{"compound": "MoC", "space_group": "#156", "method": "LDA", "density [g/cm³]": 7.833, "mean distance to the nearest neighbour [Å]": 2.027, "lattice constant a [Å]": 3.505, "lattice constant c [Å]": 21.51, "mean distance from the Mo site to its 4 nearest neighbours [Å]": 2.045, "experimental value": "MoC (hexagonal): density = 8.8 g/cm³ (theoretical density, approximate)"}
{"compound": "PtNiGeSi", "space_group": "#31", "system": "(001)-plane biaxial strain: +2.4%", "method": "PBEsol", "density of states within about 0.2 eV of the Fermi level [states/eV per atom]": 0.275, "energy relative to the unstrained cell [meV/atom]": 12.13, "mean in-plane stress, positive in tension [GPa]": 5.428}
{"compound": "KAgGeS3", "space_group": "P21", "method": "r2SCAN+D3(BJ)", "computed band gap [eV]": 2.35}
{"compound": "ZrSn2N4", "space_group": "#6", "method": "PET-MAD-S 1.6 (machine-learned potential)", "lowest optical phonon at the zone centre (negative if imaginary) [cm⁻¹]": 33.74}
{"compound": "ordered Sn0.75Ge0.25O", "space_group": "#8", "method": "rVV10", "computed band gap [eV]": 1.38}
{"compound": "Na6CdI8", "space_group": "#225", "method": "PBEsol", "density [g/cm³]": 4.058, "mean distance to the nearest neighbour [Å]": 3.100, "lattice constant a [Å]": 12.75, "mean distance from the I site to its first shell of neighbours [Å]": 3.163}
{"compound": "Sn3SSeTe", "space_group": "P3m1", "method": "r2SCAN+rVV10", "shear modulus (Hill average) [GPa]": 17.76, "Young's modulus (Hill average) [GPa]": 46.20, "elastic constant C11 [GPa]": 87.72, "elastic constant C12 [GPa]": 25.00, "elastic constant C13 [GPa]": 27.43}
{"compound": "Ga3NPAs", "space_group": "#8", "system": "(001)-plane biaxial strain: -1%", "method": "PBEsol", "longest distance from Ga to its first shell of neighbours [Å]": 2.417, "strain normal to the (001) plane [%]": 0.833}
{"compound": "WTiSi2", "space_group": "#26", "method": "PBE", "volume [Å³/atom]": 14.5}
{"compound": "CaBe2CS", "space_group": "P3m1", "system": "+2.4% biaxial strain in the (0001) plane", "method": "PBEsol", "computed band gap [eV]": 1.27}
{"compound": "Al5GaN6", "space_group": "#123", "method": "PBEsol", "computed smallest direct gap [eV]": 3.239}
{"compound": "Y4InN5", "space_group": "#166", "method": "MACE-MPA-0 (machine-learned potential)", "bulk modulus [GPa]": 155}